First-principles data

When KEuPdO<sub>3</sub> (No. 12) is calculated with r2SCAN, the bulk/shear modulus ratio is 1.79, the longitudinal sound velocity v<sub>L</sub> is 4.78 km/s, the shear wave velocity is 2.71 km/s, the mean sound velocity v<sub>m</sub> is 3.01 km/s, the T<sub>Debye</sub> is 362 K and the theoretical minimum κ<sub>L</sub> is 0.92 W m⁻¹ K⁻¹.
When In<sub>3</sub>Te (No. 74) is calculated with r2SCAN+rVV10, the In 5s PDOS at E<sub>F</sub> (states/eV/In atom) is 0.099, the In 5p PDOS at E<sub>F</sub> (states/eV/In atom) is 0.30, the Te 5s PDOS at E<sub>F</sub> (states/eV/Te atom) is 0.037 and the Te 5p PDOS at E<sub>F</sub> (states/eV/Te atom) is 0.16.
When Zr<sub>3</sub>Cu<sub>4</sub>Si<sub>4</sub> (No. 71) is calculated with r2SCAN, the incompressibility is 157 GPa.
When K<sub>3</sub>HTe (No. 221) is calculated with r2SCAN+rVV10 shifted to the HSE06 gap, the refractive index in the long-wavelength limit is 1.93, the ε<sub>∞</sub> is 3.74, the n(589 nm) is 2.03, the V-number is 13, the photon energy at which the direct absorption coefficient reaches 1 μm⁻¹ is 4.11 eV and the computed absorption onset energy minus bandgap is 0.21 eV.
We ran r2SCAN on CaRuIn4 (Pmma) (remark: metallic, and in good metals electrons carry most of the heat) and found that its bulk/shear modulus ratio is 3.13, its longitudinal sound velocity v<sub>L</sub> is 3.63 km/s, its shear wave velocity is 1.72 km/s, its mean sound velocity v<sub>m</sub> is 1.93 km/s, its T<sub>Debye</sub> is 202 K and its theoretical minimum κ<sub>L</sub> is 0.48 W m⁻¹ K⁻¹.
When Sc<sub>2</sub>C (No. 164) is calculated with r2SCAN, the d ln μ/d ln V of the magnetic moment μ is 0.65 and the K is 79.9 GPa.
We ran r2SCAN+U on InGa<sub>2</sub>NpI<sub>6</sub> (No. 146) and found that its E<sub>form</sub> is -0.8 eV/atom.
When FrNa<sub>2</sub>Bi (No. 59) is calculated with r2SCAN+rVV10, the VB1–VB2 splitting is 0.05 eV.
When La<sub>4</sub>Bi<sub>2</sub>S<sub>9</sub> (No. 62) is calculated with r2SCAN+rVV10, the shear modulus is 32.9 GPa, the Young's modulus (Y) is 86.0 GPa, the Poisson's coefficient ν is 0.31, the density is 5.67 g/cm3, the K is 73.4 GPa and the universal elastic anisotropy (A<sub>U</sub>) is 0.17.
We ran r2SCAN+rVV10 shifted to the HSE06 gap on Pu<sub>3</sub>SeBr<sub>7</sub> (No. 156) and found that its n<sub>⊥c</sub> (λ = 589 nm) is 2.05 and its index of refraction along c at a wavelength of 589 nm is 1.86.
When Ca<sub>2</sub>Au<sub>2</sub>Al<sub>6</sub>Si<sub>3</sub> (No. 107) is calculated with r2SCAN (remark: metallic, and in good metals electrons carry most of the heat), the bulk/shear modulus ratio is 2.43, the longitudinal sound velocity v<sub>L</sub> is 5.26 km/s, the shear wave velocity is 2.71 km/s, the mean sound velocity v<sub>m</sub> is 3.03 km/s, the T<sub>Debye</sub> is 339 K and the theoretical minimum κ<sub>L</sub> is 0.84 W m⁻¹ K⁻¹.
When Pt<sub>2</sub>InGa (No. 59) is calculated with r2SCAN, the atomic volume is 18 Å³ per atom.
We ran r2SCAN+U on Cd2FeIrO6 (P21/c) and found that its net magnetization is 0.0 Bohr magnetons per atom.
We ran r2SCAN on Ca<sub>3</sub>Mg<sub>11</sub> (No. 71) and found that its shear modulus is 12.3 GPa, its Young's modulus (Y) is 32.6 GPa, its Poisson's coefficient ν is 0.32, its density is 1.68 g/cm3, its K is 30.5 GPa and its universal elastic anisotropy (A<sub>U</sub>) is 1.8.
We ran r2SCAN on Zr<sub>6</sub>In<sub>5</sub>Sn (No. 71) and found that its computed E<sub>g</sub> (with SOC) is 0.00 eV.
When RbCe<sub>2</sub>Br<sub>6</sub> (No. 15) is calculated with r2SCAN+U, the site-resolved magnetic moment (Ce) is 1.39 Bohr magnetons.
We ran r2SCAN+rVV10 on Rb3Pb2Br2Cl5 (I4/mmm) and found that its Rb 4p electron count per atom (filled states) is 6.0, its occupied Rb 4p band center relative to the valence band maximum is -10.74 eV, its Pb 6s electron count per atom (filled states) is 1.9, its occupied Pb 6s band center relative to the valence band maximum is -6.64 eV, its Pb 6p electron count per atom (filled states) is 1.4 and its Br 4p electron count per atom (filled states) is 5.6.
When K<sub>2</sub>FeCl<sub>4</sub> (No. 4) is calculated with r2SCAN+U+rVV10, the net magnetization is 0.0 Bohr magnetons per atom.
We ran r2SCAN+rVV10 on Ag<sub>2</sub>MgSbSe<sub>4</sub> (No. 82) and found that its mean Bader atomic volume of silver is 23.8 Å^3, its mean Bader atomic volume of magnesium is 7.0 Å^3, its mean Bader atomic volume of antimony is 26.3 Å^3 and its mean Bader atomic volume of selenium is 35.1 Å^3.
When Ba<sub>2</sub>NbS<sub>4</sub> (No. 139) is calculated with r2SCAN+rVV10, the net magnetization is 0.0 Bohr magnetons per atom.
We ran r2SCAN+rVV10 on Cs3HTe (Pm-3m) and found that its E<sub>form</sub> is -0.9 eV/atom.
We ran r2SCAN on Ca3Zn3Si (C2/m) and found that its E<sub>form</sub> is -0.3 eV/atom.
We ran r2SCAN on Sc<sub>2</sub>FeCo<sub>2</sub> (No. 71) and found that its Sc 3d electron count per atom (filled states) is 1.9, its band center ε_3d − E<sub>F</sub> of occupied Sc states is -1.97 eV, its Fe 3d electron count per atom (filled states) is 6.7, its band center ε_3d − E<sub>F</sub> of occupied Fe states is -2.66 eV, its Co 3d electron count per atom (filled states) is 7.9 and its band center ε_3d − E<sub>F</sub> of occupied Co states is -2.17 eV.
We ran r2SCAN+rVV10 on CuK4RbO2Se (P4/mmm) and found that its first-neighbor distance r(Cu–O) is 1.78 Å, its first-neighbor distance r(K–O) is 2.64 Å, its first-neighbor distance r(Rb–O) is 2.73 Å and its first-neighbor distance r(K–Se) is 3.50 Å.